{"compound": "benzene adsorbed on α-cristobalite SiO2(101) with 2.4 OSiMe3 and 2.4 OH per nm²", "system": "coverage 0.61 per nm², intact", "method": "ωB97M-V//r2SCAN+rVV10", "remark": "not checked against measurements; one of several forms of this termination", "adsorption energy E_ads (negative = exothermic) [eV]": -0.55}
{"compound": "polar orthorhombic HfO2 (S.G. 29, Pca21), 3.12% O site vacancies, uncompensated", "system": "stress-free, Hf32O62 cell, uniform polarization reversal with the polar and spacer layers swapping roles", "method": "PBEsol", "remark": "the same calculation in r2SCAN+rVV10 missed its lab check; another path to the same state is lower; real films switch at far lower fields", "intrinsic coercive field for forward switching, from the steepest slope of the energy path [MV/cm]": 18.6, "homogeneous-switching coercive field from the path's steepest slope, backward [MV/cm]": 16.3}